Simulation summary

the transition state of the gas-phase addition OsO4 + GeH4 → OsO2(GeH3O)(OH), singlet path; ωB97X-D3(BJ); length of the breaking H–Ge bond 1.68 Å; Mayer bond order for the H-Ge bond being cleaved 0.62; interatomic distance R(H-O) of the incipient bond 1.40 Å; Mayer bond order between the bond-forming H and O atoms 0.27; interatomic distance R(Ge-O) of the incipient bond 2.42 Å; Mayer bond order between the bond-forming Ge and O atoms 0.25